DFT results

r²SCAN gives InTiIrO$_6$ (indium titanium iridium oxide) (P4$_2$nm) a Bader volume averaged over In sites of 11.3 Å3, a Bader volume averaged over Ti sites of 7.0 Å3, a Bader volume averaged over Ir sites of 11.3 Å3 and a Bader volume averaged over O sites of 12.1 Å3.
r2SCAN+U predicts that CaCr(PO$_4$)$_2$ (C2/m) has a mean local plus induced spin moment per Cr atom of 2 Bohr magnetons.
r2SCAN+rVV10 gives Cs$_2$CdO$_2$ (cesium cadmium oxide) (C2/m) an effective mass of holes at 13° to the a-axis of 2.6 m₀, a m$_h$ at 13° to the (001) plane normal of 4.3 m₀ and a hole effective mass along the b axis of 20 m₀.
r²SCAN predicts that the Hf-Ta-Ru compound Hf$_4$TaRu$_5$ (P4/mmm) has a calculated electronic band gap of 0.00 eV.
r²SCAN predicts that the V-Mn-Rh compound V$_5$Mn$_4$Rh (P4/mmm) has a V 3d electron count per atom (filled states) of 3.9, a barycentre of the filled part of the V 3d band referenced to the Fermi energy of -2.06 eV, a Mn 3d electron count per atom (filled states) of 5.8, a barycentre of the filled part of the Mn 3d band referenced to the Fermi energy of -2.58 eV, a Rh 4d electron count per atom (filled states) of 8.3 and a barycentre of the filled part of the Rh 4d band referenced to the Fermi energy of -3.58 eV.
r²SCAN gives Sc5In4Al (P4/mmm) a largest local spin moment inside an integration sphere of 0.41 Bohr magnetons.
r²SCAN gives the Y-Ga-Al compound Y$_2$GaAl$_3$ (Pmm2) an interband ε$_2$ at 3 eV of 16 and an interband ε$_2$ at 5 eV of 7.2.
r²SCAN gives Ca$_2$PdCu$_3$P$_4$ (calcium palladium copper phosphide) (P$\bar{4}$m2) a shear modulus of 38.5 GPa, a Young's modulus of 103 GPa, a Poisson ratio of 0.34, a ρ$_{calc}$ of 5.17 g cm⁻³, a bulk modulus under hydrostatic loading of 104 GPa and a universal anisotropy of 0.30.
r²SCAN gives Ni$_6$ZnP$_3$ (nickel zinc phosphide) (Cmc2$_1$) a formation energy from the elements of -0.42 eV per atom.
r²SCAN predicts that the Nb-Co-Ir compound Nb$_3$Co$_3$Ir$_2$ (Pmmm) has a magnetic moment per atom of 0.00 μB per atom.
r²SCAN predicts that the Ca-Ir-Ga compound Ca$_2$IrGa$_6$ (C2/m) has a C46 of 17.9 GPa.
r2SCAN+U gives NaNp2F8 (P-1) a V$_{zz}$(Na) of -1.16 ×10²¹ V/m², a sodium electric field gradient (EFG) asymmetry parameter of 0.25, a Na quadrupolar coupling constant C$_Q$ (absolute value) of 2.91 MHz and a highest NQR transition frequency for Na of 1.47 MHz.
r2SCAN+rVV10 gives C$_6$H$_3$OP (Pnma) a distance between the nearest carbon and hydrogen atoms of 1.08 angstrom, a shortest C–C bond length of 1.21 angstrom and a distance between the nearest phosphorus and oxygen atoms of 1.49 angstrom.
r²SCAN gives Mg8PdZn2 (C2/m) a lightness in the CIE L*a*b* color space of 92, an a* of 0.00, a b* (CIELAB color) of 0.00 and a CIELAB chroma C* of 0.00.
r²SCAN gives Zr$_2$Pd$_2$P$_3$ (zirconium palladium phosphide) (C2/m) a Zr 4d partial density of states at the Fermi level per eV per Zr atom of 0.41, a Pd 4d partial density of states at the Fermi level per eV per Pd atom of 0.18 and a P 3p partial density of states at the Fermi level per eV per P atom of 0.17.
r²SCAN predicts that pyrochlore In$_2$Ir$_2$O$_7$ has a magnetization of 0.19 T and a spin polarization P at the Fermi energy of -100 %.
r²SCAN gives CaSnWO$_6$ (calcium tin tungsten oxide) (P$\bar{3}$1c) a calculated electronic band gap of 3.11 eV.
r²SCAN gives the V-Sn compound VSn (P6/mmm) a V/N of 20.5 Å³/atom.
r2SCAN+rVV10 gives Ba$_2$MnSe$_3$ (barium manganese selenide) (Pnma) an average partial charge on barium by Bader partitioning of 1.44 e, an average partial charge on manganese by Bader partitioning of 1.04 e and an average partial charge on selenium by Bader partitioning of -1.31 e.
r2SCAN+rVV10 gives Rb$_4$Na$_2$BiSb (rubidium sodium bismuth antimonide) (P$\bar{6}$m2) a calculated direct gap E$_g$^dir of 0.46 eV and a calculated E$_g$ (with SOC) of 0.08 eV.
r²SCAN predicts that Y$_2$Cu$_3$AlGe$_4$ (yttrium copper aluminum germanide) (P$\bar{4}$m2) has a V$_{zz}$(Y) of 3.27 ×10²¹ V/m², an yttrium electric field gradient (EFG) asymmetry parameter of 0.04, a V$_{zz}$(Al) of -1.10 ×10²¹ V/m², an aluminum electric field gradient (EFG) asymmetry parameter of 0.00, an Al quadrupolar coupling constant C$_Q$ (absolute value) of 3.89 MHz and a highest NQR transition frequency for Al of 1.17 MHz.
r²SCAN predicts that Mg8PtIn2 (Immm) has a bare intraband plasma frequency ħω_p of 5.27 eV, a lowest principal unscreened plasma frequency of 5.02 eV, a lowest volume plasmon energy E$_p$ of 11.61 eV, a plasmonic figure of merit −ε′/ε″ at 633 nm of 0.44, a percentage of solar radiation absorbed by an opaque slab of 29 % and a fraction of daylight transmitted by a 10-nm-thick film of 13 %.
r²SCAN gives FrNaSO4 (P21/m) a V/N of 18.0 Å³/atom.
r²SCAN gives Sr2Pt4AgIn3 (P-4m2) (remark: metallic, and in good metals electrons carry most of the heat) a Pugh's ratio B/G of 4.14, a longitudinal wave speed c$_L$ of 3.38 km s⁻¹, a transverse acoustic velocity of 1.45 km s⁻¹, an average speed of sound of 1.63 km s⁻¹, a characteristic Debye temperature Θ of 173 K and a minimum phonon thermal conductivity of 0.44 W/(m K).